Calculated properties

The nitrogen-hydrogen pair (N$_{i}$–H$_{i}$) in c-elemental silicon (lowest formation energy configuration for each q) was studied in HSE06, where its relaxation volume ΔV$_{rel}$ of the 0 charge state equals 13.8 Å3, its lower bound over defect orientations of the formation energy change per unit tensile biaxial strain in the (001) plane, defect charge 0 equals -110 meV/%, its maximum dE_f/dε over defect orientations for biaxial tensile strain in the (001) plane, charge state 0 equals -105 meV/%, its strain sensitivity of the defect formation energy under [110] uniaxial tensile stress, signed minimum over orientations (q = 0) equals -113 meV/% and its strain derivative of the defect formation energy for uniaxial stress along [110] (tensile strain positive), charge state 0, maximum over defect orientations equals 11 meV/%. Within HSE06, hafnium-site rhenium in monoclinic hafnium dioxide (P2$_1$/c, no. 14) (lowest formation energy configuration for each q) (remark: not checked against measurements) is found to have a relaxation volume ΔV$_{rel}$ of the 0 charge state of -0.5 Å3. Pd on Si's site in 4H-SiC (P63mc) (in its lowest form at each charge) was studied in HSE06 (remark: not checked against measurements), where its relaxation volume ΔV$_{rel}$ of the 0 charge state equals 6.2 Å3, its biaxial strain coefficient of the formation energy, (001) plane, tensile strain positive, charge state q = 0 equals -127 meV/%, its strain sensitivity of the defect formation energy under [100] uniaxial tensile stress, signed minimum over orientations (q = 0) equals -73 meV/% and its strain derivative of the defect formation energy for uniaxial stress along [100] (tensile strain positive), charge state 0, maximum over defect orientations equals -4 meV/%.